Task: estimate the rev-vdW-DF2 result for RhH(PF₃)₄ on P/Rh(111) at an P precoverage of 5.1 atoms/nm² (1.57 nm² cell).
Answer: total net Bader charge summed over the adsorbate atoms -0.08 e, adsorption-induced work function change -0.01 eV and largest harmonic frequency of the adsorbed species 1976 cm^-1

Task: estimate the r²SCAN+rVV10 result for NH2 adsorbed on amorphous HfO2 with 6.7 OH per nm² (coverage 0.84 per nm², intact) (remark: one small patch, and a learned potential made the glass; at best metastable, as a reacted form is lower in r2SCAN+rVV10).
Answer: q_ads (Bader, net) -0.04 e, vacuum level shift upon adsorption -0.18 eV and absolute Hirshfeld spin moment of the adsorbate 0.83 Bohr magnetons

Q: What does r²SCAN+rVV10 give for butanal adsorbed on hydroxylated anatase TiO2(001), with 4.7 terminal OH per nm² (coverage 0.78 per nm², intact) (remark: the real surface's reconstruction is left out; at best metastable, as a reacted form is lower in r2SCAN+rVV10; a bond of the surface opens)?
A: The q_ads (Bader, net) is -0.03 e and the vacuum level shift upon adsorption is -0.69 eV.

Q: What does r²SCAN+rVV10 give for benzene adsorbed on bare RuO2(110) (coverage 0.85 per nm², intact) (remark: the slab's magnetism is unchecked; the slab's magnetism is probably much exaggerated)?
A: The q_ads (Bader, net) is 1.02 e, the work function change upon adsorption is -1.01 eV and the absolute Hirshfeld spin moment of the adsorbate is 0.04 Bohr magnetons.

Task: estimate the rev-vdW-DF2 result for CH₃C(C)CHCCH₂/Ru(0001).
Answer: total net Bader charge summed over the adsorbate atoms -0.90 e, change in work function due to adsorption of one adsorbate per 1.02 nm² -0.66 eV and largest harmonic frequency of the adsorbed species 3025 cm^-1

Q: What does r²SCAN+rVV10 give for MoO₂Cl₂ on the bare (111) surface of bixbyite Y₂O₃ (coverage 0.52 per nm², intact) (remark: partly dissociated, with a bond stretched by over 18%; at best metastable, as a reacted form is lower in r2SCAN+rVV10)?
A: The q_ads (Bader, net) is -0.52 e and the vacuum level shift upon adsorption is 0.69 eV.

Q: What does rev-vdW-DF2 give for Ru(EtCp)2 adsorbed on Al-terminated RuAl(100) precovered with 14.9 Al per nm² (1.61 nm² cell) (remark: the layer is metastable)?
A: The total net Bader charge summed over the adsorbate atoms is -0.13 e, the adsorption-induced work function change is -0.32 eV and the largest harmonic frequency of the adsorbed species is 3147 cm^-1.

Q: What does rev-vdW-DF2 give for CCCC/Mo(110)?
A: The total net Bader charge summed over the adsorbate atoms is -2.26 e, the change in work function due to adsorption of one adsorbate per 1.12 nm² is 0.15 eV and the largest harmonic frequency of the adsorbed species is 1414 cm^-1.

Task: estimate the r²SCAN+rVV10 result for benzotriazole adsorbed on Ir(111), with a quarter layer of O in fcc hollows (2×2) (coverage 0.98 per nm², intact).
Answer: q_ads (Bader, net) 0.12 e and work function change upon adsorption -1.56 eV

Q: What does r²SCAN+rVV10 give for the BF₃/TiN(100) adsorption system with a bare substrate (coverage 0.86 per nm², intact)?
A: The q_ads (Bader, net) is -0.11 e and the work function change upon adsorption is 0.73 eV.

Q: What does r²SCAN+rVV10 give for HfCp2Me2 adsorbed on bare Cu2O(111) (coverage 0.81 per nm², intact) (remark: the surface is metastable, as it has a lower form; at best metastable, as a reacted form is lower in r2SCAN+rVV10)?
A: The q_ads (Bader, net) is 0.22 e and the vacuum level shift upon adsorption is -1.73 eV.

Task: estimate the r²SCAN+rVV10 result for SiMe3(NEt2) adsorbed on bare Cu(111) (coverage 1.14 per nm², intact).
Answer: q_ads (Bader, net) -0.01 e and work function change upon adsorption -0.81 eV

Q: What does rev-vdW-DF2 give for Al adatom on W(110)?
A: The total net Bader charge summed over the adsorbate atoms is 0.66 e, the change in work function due to adsorption of one adsorbate per 1.14 nm² is -0.23 eV and the largest harmonic frequency of the adsorbed species is 287 cm^-1.

Q: What does r²SCAN+rVV10 give for HfBr4 adsorbed on amorphous SiO2 with 4.1 OH per nm² (coverage 0.69 per nm², intact) (remark: distant slab atoms move, so it may depend on the cell's size; one small patch, and a learned potential made the glass; the surface is metastable, as it has a lower form)?
A: The q_ads (Bader, net) is -0.01 e and the vacuum level shift upon adsorption is 0.60 eV.

Task: estimate the rev-vdW-DF2 result for PO on Al/Ir-terminated IrAl(110).
Answer: total net Bader charge summed over the adsorbate atoms -0.60 e, change in work function due to adsorption of one adsorbate per 1.02 nm² 0.17 eV and largest harmonic frequency of the adsorbed species 833 cm^-1

Q: What does r²SCAN+rVV10 give for a freestanding MoSe₂ monolayer with adsorbed H₂S (coverage 0.66 per nm², intact)?
A: The q_ads (Bader, net) is -0.01 e and the vacuum level shift upon adsorption is -0.04 eV.

Task: estimate the rev-vdW-DF2 result for Ti(N(CH3)2)2Cp adsorbed on Al-terminated Al3Ti(110).
Answer: total net Bader charge summed over the adsorbate atoms -0.66 e, change in work function due to adsorption of one adsorbate per 1.87 nm² -0.68 eV and largest harmonic frequency of the adsorbed species 3157 cm^-1

Q: What does rev-vdW-DF2 give for Ni(CO)3 adsorbed on Ni/Si-terminated NiSi(111) (remark: some starts fell apart, so it may be short-lived)?
A: The total net Bader charge summed over the adsorbate atoms is -0.80 e, the change in work function due to adsorption of one adsorbate per 1.16 nm² is 0.34 eV and the largest harmonic frequency of the adsorbed species is 2032 cm^-1.

Q: What does r²SCAN+rVV10 give for HfCl₄ adsorbed on AlN(101̄0) with one NH₂ on each top Al and one H on each top N (coverage 1.08 per nm², intact)?
A: The q_ads (Bader, net) is -0.17 e and the vacuum level shift upon adsorption is 2.23 eV.

Q: What does r²SCAN+rVV10 give for PH₃ adsorbate on hexagonal La₂O₃(0001) bearing 10.0 OH per nm² from hydroxylation (coverage 0.83 per nm², intact) (remark: one of several forms of this termination; the surface is metastable, as it has a lower form; a bond of the surface opens)?
A: The q_ads (Bader, net) is 0.00 e and the vacuum level shift upon adsorption is 0.11 eV.

Task: estimate the rev-vdW-DF2 result for SiH₂F/PtSi(011), Si-terminated, axes b < a < c.
Answer: total net Bader charge summed over the adsorbate atoms 0.09 e, change in work function due to adsorption of one adsorbate per 1.58 nm² 0.06 eV and largest harmonic frequency of the adsorbed species 2169 cm^-1

Q: What does r²SCAN+rVV10 give for GaMe3 adsorbed on 4H-SiC(0001), with one H on each top Si atom (coverage 1.02 per nm², intact)?
A: The q_ads (Bader, net) is -0.02 e and the vacuum level shift upon adsorption is 0.08 eV.

Task: estimate the rev-vdW-DF2 result for adsorbed CH on Si-terminated Mo₅Si₃(110).
Answer: total net Bader charge summed over the adsorbate atoms -1.18 e, change in work function due to adsorption of one adsorbate per 1.01 nm² -0.09 eV and largest harmonic frequency of the adsorbed species 3017 cm^-1

Q: What does r²SCAN+rVV10 give for ClF₃ on the bare (111) surface of bixbyite In₂O₃ (coverage 0.56 per nm², intact) (remark: partly dissociated, with a bond stretched by over 18%; at best metastable, as a reacted form is lower in r2SCAN+rVV10)?
A: The q_ads (Bader, net) is -0.42 e and the vacuum level shift upon adsorption is 0.54 eV.

Task: estimate the rev-vdW-DF2 result for AlH3Cl adsorbed on Al-terminated Al3Ta(110).
Answer: total net Bader charge summed over the adsorbate atoms -1.49 e, change in work function due to adsorption of one adsorbate per 1.4 nm² 0.33 eV and largest harmonic frequency of the adsorbed species 1306 cm^-1

Q: What does r²SCAN+rVV10 give for the WF₆/In₀.₅Ga₀.₅As(110) adsorption system with a bare substrate (coverage 0.69 per nm², intact) (remark: the alloy is an ordered stand-in)?
A: The q_ads (Bader, net) is -0.57 e and the vacuum level shift upon adsorption is 0.44 eV.

Task: estimate the rev-vdW-DF2 result for Co(iPr-amd) adsorbed on Co/Si-terminated CoSi2(110) (iPr-amd: N,N'-diisopropylacetamidinate).
Answer: total net Bader charge summed over the adsorbate atoms -0.60 e, change in work function due to adsorption of one adsorbate per 1.62 nm² -1.03 eV and largest harmonic frequency of the adsorbed species 3118 cm^-1

Task: estimate the rev-vdW-DF2 result for atomic N adsorbed on Si-terminated MnP-type RhSi(011) (axes b < a < c).
Answer: total net Bader charge summed over the adsorbate atoms -1.63 e, change in work function due to adsorption of one adsorbate per 1.58 nm² 0.04 eV and largest harmonic frequency of the adsorbed species 561 cm^-1

Task: estimate the rev-vdW-DF2 result for CH₃N on Hf/N-terminated HfN(100) (remark: the program warned about an electronic state).
Answer: total net Bader charge summed over the adsorbate atoms -0.98 e, change in work function due to adsorption of one adsorbate per 1.03 nm² 0.48 eV and largest harmonic frequency of the adsorbed species 2855 cm^-1

Task: estimate the r²SCAN+rVV10 result for adsorbed H₂Se on amorphous Al₂O₃ at an OH coverage of 7.2 groups per nm² (coverage 0.90 per nm², intact) (remark: one small patch, and a learned potential made the glass; the surface is metastable, as it has a lower form).
Answer: q_ads (Bader, net) 0.00 e and vacuum level shift upon adsorption 0.35 eV

Q: What does rev-vdW-DF2 give for CH3CH2CH2CH adsorbed on Si-terminated C49-TiSi2(021) (axes a < c < b)?
A: The total net Bader charge summed over the adsorbate atoms is -1.03 e, the change in work function due to adsorption of one adsorbate per 1.36 nm² is -0.15 eV and the largest harmonic frequency of the adsorbed species is 3006 cm^-1.

Q: What does r²SCAN+rVV10 give for Zr(NMe2)4 adsorbed on Ge(100)-(2×1), with one Cl on each dimer atom (coverage 0.78 per nm², intact) (remark: the gap nearly closes, so it's sensitive to the cell and method; at best metastable, as a reacted form is lower in r2SCAN+rVV10)?
A: The q_ads (Bader, net) is 0.14 e and the vacuum level shift upon adsorption is -0.50 eV.